Calculated properties

r²SCAN+rVV10//rev-vdW-DF2 predicts that dissociation of adsorbed SiH<sub>3</sub>CH<sub>3</sub> into SiH<sub>2</sub>CH<sub>3</sub>* and H* on Si-terminated TaSi<sub>2</sub>(10-12) bearing 7.9 CH<sub>3</sub>O per nm² (supercell area of 1.53 nm²) (remark: the same calculation in rev-vdW-DF2 missed its lab check on clean surfaces' barriers; the layer has a lower arrangement that the search missed; the surface itself rearranges; counts from the reactant's rearranged layer; the top may be too high, as its layer is in a higher form than the reactant's; the search may have missed a lower arrangement of the layer; may include a further rebuilding of the surface; the barrier may be far too high, as the top wasn't joined to the reactant; any barrier to entering the layer is left out; no saddle, as the path falls straight to the products) has a peak energy of the proposed reaction pathway with respect to the gaseous reactant of -0.19 eV.
RPBE//rev-vdW-DF2 predicts that NbI<sub>5</sub>* → NbI<sub>4</sub>* + I* on Cl-precovered, Si-terminated NbSi<sub>2</sub>(10-12) (7.8 Cl/nm²) (supercell area of 1.53 nm²) (remark: the layer has a lower arrangement that the search missed; the surface itself rearranges; counts from the reactant's rearranged layer; the top may be too high, as its layer is in a higher form than the reactant's; any barrier to entering the layer is left out; no saddle, as the path falls straight to the products) has a peak energy of the proposed reaction pathway with respect to the gaseous reactant of 0.77 eV.
RPBE//rev-vdW-DF2 predicts that the elementary step MoO<sub>2</sub>Cl<sub>2</sub>* → MoO<sub>2</sub>Cl* + Cl* on Si-terminated MoSi<sub>2</sub>(112) (tetragonal phase) at an initial Cl* coverage of 8.1 nm⁻² (supercell area of 1.24 nm²) (remark: the layer has a lower arrangement that the search missed; the surface itself rearranges; the layer rearranges into a higher form than its reference, and a lower one may exist; may include a further rebuilding of the surface; any barrier to entering the layer is left out; no saddle was found on the path) has a peak energy of the proposed reaction pathway with respect to the gaseous reactant of 2.21 eV.
optB88-vdW//rev-vdW-DF2 predicts that the reaction SiH4* → SiH3* + H* on Si-terminated C54-TiSi2(111) precovered with 3.7 N(CH3)2 per nm² (1.36 nm² cell) (remark: the same calculation in rev-vdW-DF2 missed its lab check on clean surfaces' barriers; the barrier may be far too high, as the top wasn't joined to the reactant; any barrier to entering the layer is left out; no saddle, as the path falls straight to the products) has a peak energy of the proposed reaction pathway with respect to the gaseous reactant of 0.31 eV.
rev-vdW-DF2 gives RuF5* dissociation to RuF4* + F* on the Ru/Si termination of CsCl-type RuSi(110), H-precovered at 10.3 nm⁻² (in-plane cell area 0.97 nm²) (remark: this method missed its lab check on clean surfaces' barriers; the barrier may be far too high, as the path may not begin at the reactant's lowest pose; the layer rearranges into a higher form than its reference, and a lower one may exist; the barrier may be far too high, as the top wasn't joined to the reactant; no saddle, as the path falls straight to the products) a peak energy of the proposed reaction pathway with respect to the gaseous reactant of -3.82 eV.
RPBE//rev-vdW-DF2 gives the surface reaction RhCl(PF3)2_ads → Rh(PF3)2_ads + Cl_ads on Rh(111) with 5.1 × 10¹⁴ cm⁻² of preadsorbed C2H5 (in-plane cell area 1.57 nm²) (remark: the barrier may be too high, as the path starts above the reactants' lowest state; no saddle was found on the path) a peak energy of the proposed reaction pathway with respect to the gaseous reactant of 1.37 eV and a peak energy shift ΔE<sub>peak</sub> vs. the clean surface (proposed path, gas-referenced energies) of 2.98 eV.
RPBE//rev-vdW-DF2 predicts that SiH<sub>3</sub>CH<sub>3</sub>* dissociation into SiH<sub>2</sub>CH<sub>3</sub>* and H* on the Si-terminated (112) surface of tetragonal WSi<sub>2</sub> with 18.5 preadsorbed W atoms per nm² (supercell area of 1.24 nm²) (remark: the barrier may be far too high, as the path may not begin at the reactant's lowest pose; the layer is metastable; the barrier may be far too high, as the top wasn't joined to the reactant; no saddle, as the path falls straight to the products) has a peak energy of the proposed reaction pathway with respect to the gaseous reactant of -1.69 eV.
RPBE//rev-vdW-DF2 gives the loss of one H atom from adsorbed SiH<sub>2</sub>(CH<sub>3</sub>)<sub>2</sub> to the Pt(111) surface, leaving SiH(CH<sub>3</sub>)<sub>2</sub>* and H* (remark: it probably has a faster way to split; no saddle was found on the path; a reactant or product has no intact minimum) a peak energy of the proposed reaction pathway with respect to the gaseous reactant of 0.26 eV.
r²SCAN+rVV10//rev-vdW-DF2 gives the reaction AlH3(N(CH3)3)* → AlH3* + N(CH3)3* on Al/Sc-terminated Al3Sc(111) precovered with 3.0 (Cp) per nm² (supercell area of 2.03 nm²) (remark: the same calculation in rev-vdW-DF2 missed its lab check on clean surfaces' barriers; may include a further rebuilding of the surface; no saddle was found on the path) a peak energy of the proposed reaction pathway with respect to the gaseous reactant of -0.59 eV.
rev-vdW-DF2 gives the reaction Cu(Me-amd)* → Cu(CH3NC(CH3)NCH2)* + H* on Al-terminated θ-CuAl2(001) precovered with 15.7 Al per nm² (1.46 nm² cell, Me-amd: N,N'-dimethylacetamidinate) (remark: this method missed its lab check on clean surfaces' barriers; the surface itself rearranges; no saddle was found on the path) a peak energy of the proposed reaction pathway with respect to the gaseous reactant of -3.28 eV.
r²SCAN+rVV10//rev-vdW-DF2 predicts that dissociation of adsorbed AlI<sub>3</sub> into AlI<sub>2</sub>* and I* on Al-terminated Al<sub>3</sub>Ta(110) bearing 3.6 N(CH<sub>3</sub>)<sub>2</sub> per nm² (supercell area of 1.4 nm²) (remark: the same calculation in rev-vdW-DF2 missed its lab check on clean surfaces' barriers; the layer rearranges into a higher form than its reference, and a lower one may exist; no saddle, and the path may rise further) has a peak energy of the proposed reaction pathway with respect to the gaseous reactant of -0.69 eV.
RPBE//rev-vdW-DF2 predicts that the reaction Ru(dmbd)(CO)3* → Ru(dmbd)(CO)2* + CO* on Ru(10-15) precovered with 5.9 NH per nm² (1.69 nm² cell, dmbd: 2,3-dimethylbutadiene) (remark: the barrier may be far too high, as the path may not begin at the reactant's lowest pose; the layer rearranges into a higher form than its reference, and a lower one may exist; the search may have missed a lower arrangement of the layer; the barrier may be far too high, as the top wasn't joined to the reactant; no saddle, as the path falls straight to the products) has a peak energy of the proposed reaction pathway with respect to the gaseous reactant of -0.14 eV.